DFT results

1. K3Ag4Te4 (potassium silver telluride) [No. 55]: r2SCAN+rVV10 volume 30.7 Å3/atom
2. LaSc2Si4 (lanthanum scandium silicide) [No. 71]: the RPA on the rivals' mixture (on r2SCAN's orbitals) energy above the mixture of competing phases (RPA) 25 meV/atom
3. GeSi3 [No. 115], Mg interstitial: the study of a defect (r2SCAN, against HSE06's band edges) defect formation energy E_f (EF at midgap, most favorable chemical potentials) 2.30 eV, formation energy of the interstitial with the Fermi level at midgap, referenced to the pure element 1.77 eV
4. PrSF [No. 129]: HSE06 (remark: 4f levels left out) calculated bandgap energy 2.16 eV [lab value: optical gap = 2.6 eV (tetragonal, PbFCl type, diffuse reflectance)]